{"compound": "NiCoB2", "space_group": "P21/m", "method": "PBE", "average Ni-site bond length (7 nearest neighbors) [Å]": 2.151}